DFT results

## AuBa2ClS2 (C2/m)
GW (G0W0 from PBE) results
remark: doubtful: the cells may differ in a second way, such as a distortion that only some of them made, so their differences needn't come from the stated change
computed energy band gap: 3.67 eV

## PtPd4Bi (C2/m)
rev-vdW-DF2 results
computed energy band gap: 0.00 eV

## Ti-Re-Pd-Cu compound Ti3RePd10Cu2 (Pmmm)
PBEsol+DMFT results
computed energy band gap: 0.00 eV

## Rb6Se5Te (P31m)
hybrid DFT (HSE06) results
computed energy band gap: 1.79 eV